r2SCAN gives hexagonal vanadium gallium oxide (VGaO3) (P6_3/mmc) (remark: doubtful: the run may have ended in a false, metastable or unconverged electronic or spin state) a reflectance at 589 nm of 12.91 %, a refractive index at 589 nm of 2.119, an extinction coefficient at 589 nm of 0.065, a refractive index at 193 nm of 2.265 and an extinction coefficient at 193 nm of 1.087. PBEsol predicts that monoclinic hafnium zirconium molybdenum oxide (HfZrMo4O16) (C2) (biaxial ε∥ = +1%, (001) plane) (remark: doubtful: two programs disagree under PBEsol) has a reflectance at 589 nm of 19.62 % and an extinction coefficient at 193 nm of 1.265. PBEsol gives HgSnSe (P4/nmm) a reflectance at 589 nm of 65.27 %, a refractive index at 193 nm of 0.751 and an extinction coefficient at 193 nm of 1.516. PBEsol gives tetragonal intermetallic Ni4Cu2InGa (I4/mmm) (constrained to the Pt4Cu2InGa lattice) a reflectance at 589 nm of 53.15 %, a refractive index at 589 nm of 2.591, an extinction coefficient at 589 nm of 3.038, a refractive index at 193 nm of 0.989 and an extinction coefficient at 193 nm of 1.993. PBEsol gives trigonal Hf2MoSiC4 (P3m1) a reflectance at 589 nm of 37.15 %, a refractive index at 589 nm of 3.513, an extinction coefficient at 589 nm of 1.411, a refractive index at 193 nm of 1.909 and an extinction coefficient at 193 nm of 2.294. PBEsol gives orthorhombic magnesium vanadium oxide (MgVO3) (Cmcm) (biaxial ε∥ = -1%, (010) plane) a reflectance at 589 nm of 9.432 %, a refractive index at 589 nm of 1.843, an extinction coefficient at 589 nm of 0.239, a refractive index at 193 nm of 2.038 and an extinction coefficient at 193 nm of 1.101. r2SCAN predicts that tetragonal VBAsO (P4/nmm) has a reflectance at 589 nm of 36.91 %, a refractive index at 589 nm of 3.258, an extinction coefficient at 589 nm of 1.589, a refractive index at 193 nm of 1.672 and an extinction coefficient at 193 nm of 1.847. r2SCAN+rVV10 gives cubic intermetallic TiNi4Pt (F-43m) (P = 10 GPa) a reflectance at 589 nm of 65.21 %, a refractive index at 589 nm of 3.323, an extinction coefficient at 589 nm of 4.418, a refractive index at 193 nm of 1.016 and an extinction coefficient at 193 nm of 2.074.